Simulation summary

1. Zn4AlGaO7 [P6_3/mmc], +3% biaxial strain in the (0001) plane, other dimensions held: LC-ωPBE theoretical E_g (direct) 8.536 eV
2. GeI3 [R-3], on the lattice of SiI3: r²SCAN+D3(BJ) theoretical E_g (direct) 2.202 eV